Crystal	Space group	experiment	Functional	Result
CoFe3Lu2	Pmna, orthorhombic	-	r²SCAN	density ρ 10.33 g/cm^3; energy above the convex hull of competing phases -31 meV/atom; cohesive energy per atom 4.72 eV/atom; total density of states (TDOS) at E_F 0.30 per eV per atom
KMnCl3	Pnma	KMnCl3 (tetragonal perovskite): density 2.67 g/cm³ (flotation in toluene)	r2SCAN+U+rVV10	density ρ 2.74 g/cm^3; energy above the convex hull of competing phases 7 meV/atom